DFT results

hR24-tungsten triboride
functional: r2SCAN
lattice constant a: 5.197 Å
lattice constant c: 9.377 Å

inverse trirutile WV2O6, Mn_W, 1 of 4 replaced
functional: r2SCAN
lattice constant a: 4.592 Å
lattice constant c: 8.846 Å
mean distance from the doped site to its 6 nearest neighbours: 2.042 Å
change in volume per atom: -1.445 %